Computed values

An O atom (neighbours Ga at 1.85 Å (which has 4 O), Ga at 1.89 Å (4 O), Zn at 1.93 Å (4 O); 3.27 Å from the defect) at an O vacancy (charge +2; the missing O was bonded to 2 In and 1 Zn; nearest metals In at 2.2 Å, Ga at 2.4 Å, Zn at 2.7 Å, Ga at 3.0 Å and In at 3.0 Å) in InGaZnO4 in the amorphous state was studied in LAK with a full core hole on r²SCAN geometries (remark: such values missed their lab check; a learned potential made the glass), where its O K-edge NEXAFS onset shift referenced to the same atom without the defect equals -0.08 eV and its defect-induced shift of the same atom's O K-edge absorption centroid equals 0.13 eV. An oxygen vacancy adjacent to tin at the silicon position (V_O–Sn_Si) in alpha-quartz SiO2 (total spin moment of 1 μB in the -1 charge state and 0 μB in the -2 charge state) was studied in DFT (r2SCAN) (remark: the same atoms are lower as another defect; such barriers missed their lab check, and real ones can be far lower), where its classical activation energy for electron capture at charge -1, from the CC diagram equals 0.16 eV and its Marcus barrier for electron capture in charge state -1 equals 0.15 eV.